Simulation summary

| crystal | space group | case | theory | remark | result |
|---|---|---|---|---|---|
| Mo5 Nb1 Ta4(1 1 0) surface | P4/mmm, no. 123 | 6.8 Å film | r2SCAN+D3(BJ)-ATM+SOC | doubtful | electronic DOS in a window of about ±0.2 eV centered on the Fermi energy 0.952 states/eV per atom |
| Co1 Ir1 Si2 Sr2 | P-4m2, no. 115 | Ru_Ir, 1 in 4 | r2SCAN meta-GGA | - | ΔE_sub 0.65 eV |